## Hf2V3Pt (R-3m)
LDA results
density of states within about 0.2 eV of the Fermi energy: 0.844 states/eV per atom

## AuCu4In (F-43m)
LDA results
density of states within about 0.2 eV of the Fermi energy: 0.383 states/eV per atom

## CoNiGeSi (Pmc2₁)
HSE06 results
density of states within about 0.2 eV of the Fermi energy: 0.151 states/eV per atom

## Pt₂CuZn (Pmm2)
WC results
density of states within about 0.2 eV of the Fermi energy: 0.414 states/eV per atom
average electron speed at the Fermi level: 6.403 10⁵ m/s

## W2TaVC2 (Cm)
AM05 results
density of states within about 0.2 eV of the Fermi energy: 0.594 states/eV per atom

## Zn₃InSnSe₂ (R3̄m)
r2SCAN results
density of states within about 0.2 eV of the Fermi energy: 0.169 states/eV per atom

## Zr₂HgN (Cmcm)
WC results
density of states within about 0.2 eV of the Fermi energy: 0.534 states/eV per atom

## WMoN (P4/nmm)
r2SCAN results
density of states within about 0.2 eV of the Fermi energy: 0.391 states/eV per atom
ħω_p (directional average): 6.668 eV
ab-plane unscreened plasma frequency: 7.831 eV
unscreened plasma frequency along c: 3.276 eV
(ρλ)_avg over directions: 8.282 10⁻¹⁶ Ω m²
(ρλ)_ab: 6.094 10⁻¹⁶ Ω m²

## Ca2Pd (I4/mmm)
PBEsol results
remark: doubtful
density of states within about 0.2 eV of the Fermi energy: 0.593 states/eV per atom

## CaPdAg4 (F-43m), +1% biaxial strain in the (111) plane, other dimensions held
HSE06 results
density of states within about 0.2 eV of the Fermi energy: 0.255 states/eV per atom
E_strained − E_unstrained: 2.006 meV/atom
average in-plane normal stress (+ tensile, − compressive): 1.596 GPa

## Pd₈TeS (P4̄), -1.6% biaxial strain in the (001) plane
HSE06 results
density of states within about 0.2 eV of the Fermi energy: 0.338 states/eV per atom
E_strained − E_unstrained: 3.794 meV/atom
average in-plane normal stress (+ tensile, − compressive): -2.355 GPa

## TiNbAl (P6₃/mmc)
PBEsol results
density of states within about 0.2 eV of the Fermi energy: 0.463 states/eV per atom

## RuRhAl₂ (Fm3̄m)
LDA (VWN) results
density of states within about 0.2 eV of the Fermi energy: 0.302 states/eV per atom
average electron speed at the Fermi level: 7.811 10⁵ m/s

## TiRu₂RhAl₂ (Cmmm)
optB86b-vdW results
density of states within about 0.2 eV of the Fermi energy: 0.412 states/eV per atom

## RhSbO4 (Cmmm)
MS-PBEl results
density of states within about 0.2 eV of the Fermi energy: 0.116 states/eV per atom

## Cu₄Si (I4/m)
HISS results
density of states within about 0.2 eV of the Fermi energy: 0.162 states/eV per atom

## Ga2PBi (P3m1)
PBEsol results
density of states within about 0.2 eV of the Fermi energy: 0.180 states/eV per atom
average electron speed at the Fermi level: 3.697 10⁵ m/s

## Ti₂VSi₂ (P4/mbm)
r2SCAN results
density of states within about 0.2 eV of the Fermi energy: 0.492 states/eV per atom

## LuTaGe₄ (Amm2)
LDA results
density of states within about 0.2 eV of the Fermi energy: 0.293 states/eV per atom

## Ge₄PbC₃ (P3m1), on the lattice of Ge4SnC3
LDA results
remark: doubtful
density of states within about 0.2 eV of the Fermi energy: 0.224 states/eV per atom

## NbRh (Cmmm)
PBEsol results
density of states within about 0.2 eV of the Fermi energy: 0.901 states/eV per atom
average electron speed at the Fermi level: 4.018 10⁵ m/s
ħω_p (directional average): 5.801 eV
(ρλ)_avg over directions: 7.336 10⁻¹⁶ Ω m²

## TiAg (Pm3̄m)
r2SCAN results
density of states within about 0.2 eV of the Fermi energy: 0.735 states/eV per atom
average electron speed at the Fermi level: 3.732 10⁵ m/s
degree of spin polarisation around EF: 6.92 %
highest spin magnetic moment among all atomic sites: 0.938 μ_B

## Os₃As₂ (P3̄m1), +3% shear strain between [0001] and [11-20]
MS-B86bl results
density of states within about 0.2 eV of the Fermi energy: 0.693 states/eV per atom
E_strained − E_unstrained: 3.970 meV/atom
shear stress component: 2.756 GPa

## W₃Al₂Si₄ (C2)
HSE06 results
density of states within about 0.2 eV of the Fermi energy: 0.255 states/eV per atom